gaseous SnMe3(CH2Ph), name: (benzyl)trimethyltin by ωB97M-V without VV10//ωB97X-D3(BJ) (remark: not checked against measurements) → orientationally averaged static electronic polarizability 23.9 Å³
gaseous AlCl2(NC4H8), name: dichloro(pyrrolidino)aluminium by ωB97M-V without VV10//ωB97X-D3(BJ) (remark: not checked against measurements) → orientationally averaged static electronic polarizability 15.6 Å³
gaseous iPrCp, name: isopropylcyclopentadienyl radical by ωB97M-V without VV10//ωB97X-D3(BJ) (remark: not checked against measurements) → orientationally averaged static electronic polarizability 14.3 Å³
gaseous BH(OtBu), name: (tert-butoxo)hydridoboron by ωB97M-V without VV10//ωB97X-D3(BJ) (remark: not checked against measurements) → orientationally averaged static electronic polarizability 10.9 Å³